Calculated properties

Calculations on a neutral As-on-Ga antisite in GaBAs2 [R3m] (28-atom cell, from the pure elements) with LDA (remark: doubtful: it includes the strain energy of another functional's geometry) yield a formation energy E_f of 1.86 eV.

Calculations on YScTa2O8 [P2, #3] with LDA yield a formation energy of -3.61 eV per atom.

Calculations on a Cd substitutional on Al in ScAlN2 [P3m1, #156] (11.1% Cd doping) with PBE yield a cell spin magnetic moment of 0.999 μB and a largest local magnetic moment (spin contribution) of 0.184 μB.

With PBE+D3(BJ), we obtain for sulfur [P3121, #152] a computed bandgap of 1.69 eV. Experiment gives S (native sulfur, Fddd) a band gap of 2.6 eV (approximate).

Calculations on a (10-10) film of zinc sulphide (about 13 Å thick, with tellurium in place of the outermost sulfur) with PBE+D3(BJ) yield an electron affinity of 3.69 eV.

Calculations on zinc-blende SiGe [F-43m, #216] with LDA yield an arithmetic mean of the Voigt and Reuss shear moduli of 59.17 GPa, an E_VRH of 143.6 GPa, a C11 of 141.4 GPa, a C12 of 54.36 GPa, a C44 of 72.66 GPa and a Hill-averaged Poisson ratio of 0.213.

With LDA, we obtain for a neutral Ge-on-Si antisite defect in SiGe7 [P3m1, #156] (Si-rich environment, 72 atoms per supercell) (remark: doubtful: it includes the strain energy of another functional's geometry) a formation energy E_f of -0.12 eV.

With PET-OMat-S (machine-learned potential), we obtain for a neutral Ga-on-B antisite defect in calcite-type gallium borate [R-3c, #167] (relative to the pure elements, supercell of 40 atoms) a formation energy E_f of 3.25 eV.